DFT results

DFT-r2SCAN run on RbZnScF6 (space group Imma) finished: electron effective mass = 0.59 electron masses